Calculated properties

DFT (LDA) run on Ti3Al7 in C2/m, (110) surface, 3.7 Å film finished: electronic density of states near the Fermi level (within about 0.2 eV) = 0.866 states/eV per atom
DFT (PBEsol) run on InAuZrTe₃, (010) thin film, about 8 Å thick, orientation given in the ordered crystal's axes, with mercury in place of the outermost indium finished: electronic density of states near the Fermi level (within about 0.2 eV) = 0.594 states/eV per atom
hybrid DFT (HSE06) run on In₇P₅Sb₂ in P1, No. 1, neutral H in an interstitial position (Hᵢ), 28-atom cell, chemical potentials of the pure elements (remark: doubtful: it includes the strain energy of another functional's geometry) finished: defect formation enthalpy ΔHf = 1.7 eV
DFT (LDA) run on K₃Ag₃Sb₂ in R-3m, No. 166 finished: mh* (harmonic average over directions) = 0.387 m₀